PET-MAD-S 1.6 (machine-learned potential) predicts that intermetallic Sr2ZnHg2Al (space group P-6m2, No. 187) has a volume of 27.1 Å3/atom.
r²SCAN gives a neutral missing Cr atom (14-fold site) in Nb4WCr3N4 (niobium tungsten chromium nitride) (space group Amm2, No. 38) (simulation box of 24 atoms) a greatest distance moved by any host atom of 0.079 Å.
PBEsol gives the (001) facet of caesium ozonide (CsO3) (space group P21/c, No. 14) (3.9-Å-thick slab) (remark: doubtful: the cells may differ in a second way, such as a distortion that only some of them made, so their differences needn't come from the stated change) an ionization potential of 3.80 eV.
r²SCAN gives a (100) slab of VGeSb (≈7-Å-thick layer with the outermost V substituted by Nb, indices in the ordered crystal's lattice basis) (remark: doubtful) a workfunction of 4.29 eV.
HISS predicts that a neutral missing vanadium atom (site 1 of 3) in NbV3O8 (niobium vanadium oxide) (space group Pm, No. 6) (simulation box of 24 atoms) has a net μ_spin per cell of 3 Bohr magnetons and a maximum site-projected spin moment of 0.799 Bohr magnetons.
r²SCAN gives the (10-10) facet of Sc3RhGa3Si2 (scandium rhodium gallium silicide) (space group P-62m, No. 189) (22.6-Å-thick slab) an average distance from each atom to its closest neighbor of 2.594 Å, a film thickness t from the outermost nuclear positions of 21.46 Å and a minimum interatomic distance of 2.508 Å.
PBEsol gives Ta5Ti2C7 (tantalum titanium carbide) (space group R-3m, No. 166) a near-Fermi-level density of states (DOS, window half-width ≈ 0.4 eV) of 0.298 states/eV per atom.
WC predicts that Al2In2NPAs2 (space group Pmm2) has a near-Fermi-level density of states (DOS, window half-width ≈ 0.4 eV) of 0.067 states/eV per atom.
LDA gives a neutral Se vacancy (site 6 of 7) in Sn2Ge2SSe7 (space group P3m1) (36-atom cell, from the pure elements) (remark: doubtful: it includes the strain energy of another functional's geometry) a defect formation energy of 1.20 eV.
HISS gives V4SbSe8(001) surface (space group F-43m, No. 216) (10.2-Å-thick slab) (remark: doubtful: this k-mesh is coarse for a metal) a workfunction of 5.50 eV.
r²SCAN gives a neutral O vacancy (4-fold site) in KVS2O8 (space group R-3) (36-atom cell, from the pure elements) (remark: doubtful: it includes the strain energy of another functional's geometry) a defect formation energy of 2.73 eV.
PBEsol gives neutral B at an interstitial site in face-centered cubic nickel (simulation box of 27 atoms) a near-Fermi-level density of states (DOS, window half-width ≈ 0.4 eV) of 1.484 states/eV per atom, a degree of spin polarisation around EF of -57.03 %, a net μ_spin per cell of 13.66 Bohr magnetons and a maximum site-projected spin moment of 0.609 Bohr magnetons.
OFR2 predicts that β2-Na2ThF6(10-10) surface (20.7-Å-thick slab) has an ionization potential of 7.70 eV.
r²SCAN gives intermetallic Re6Fe6Al3Ga (space group Fmm2, No. 42) a calculated Eg of 0.00 eV.
rMS-RPBEl predicts that a neutral Al-on-Au antisite in ZrAuAl2 (space group P4/mmm) (32-atom cell, from the pure elements) (remark: doubtful: it includes the strain energy of another functional's geometry) has a defect formation energy of 0.17 eV.
rVV10 predicts that YHSe2 (space group P21/m) has an E_f of -1.15 eV atom⁻¹.
N12 predicts that Ga6N3P2As (space group Pm) has a near-Fermi-level density of states (DOS, window half-width ≈ 0.4 eV) of 0.032 states/eV per atom.
PBEsol predicts that Sr2Ca2Si3GeN4 (space group Pm, No. 6) has a calculated Eg of 0.00 eV.
r²SCAN predicts that Ag substituting for Ru (site 3 of 5) in Ru3Rh (space group P-6m2) (2.78% Ag) has a lattice parameter along the a axis of 2.707 Å, a length of lattice vector c of 25.73 Å, an average distance from the dopant site to its 12 nearest neighbors of 2.714 Å and a lattice volume change on a per-atom basis of 0.465 %.
LDA predicts that a neutral Hf-on-Zn antisite (site 3 of 3) in intermetallic Hf6CuZn5 (space group C2/m, No. 12) (24-atom supercell, elemental reference states) (remark: doubtful: it includes the strain energy of another functional's geometry) has a defect formation energy of 0.68 eV.
r2SCAN+D3(BJ) predicts that Ge on the Sb site (next to 3 S and 3 Te) in Sb2S2Te (space group R3m, No. 160) (site fraction 1/14) (remark: doubtful: the cells may differ in a second way, such as a distortion that only some of them made, so their differences needn't come from the stated change) has a substitution energy E_sub of 0.20 eV.
r²SCAN gives a neutral C interstitial in delafossite PdCoO2 (space group R-3m) (28-atom cell) a near-Fermi-level density of states (DOS, window half-width ≈ 0.4 eV) of 0.196 states/eV per atom.
TASK gives Pb on the Ge site in α-germanium monotelluride (site fraction 1/27) a calculated largest energy gap near the Fermi level of 0.843 eV and a calculated occupied-unoccupied gap of 0.843 eV. In experiments on undoped GeTe (R3m), the optical gap is 0.5 eV.
LDA predicts that intermetallic Ni4MnFe3 (space group I4/mmm, No. 139) has an E_MCA (positive: easy axis, negative: easy plane) of 0.061 meV/atom, a K_MCA (> 0 for an easy axis) of 0.951 MJ/m³, an orbital part of the moment on the most strongly magnetic element of 0.019 Bohr magnetons, a Poisson's ratio from the Hill-averaged bulk and shear moduli of 0.284, a polycrystalline longitudinal sound velocity of 6.535 km s⁻¹ and a S-wave velocity of the polycrystalline material of 3.591 km s⁻¹.